Na6OTe2 (space group P-3m1), (10-10) surface, 5.9 Å film by r2SCAN+D4 => surface energy σ 0.5 J/m²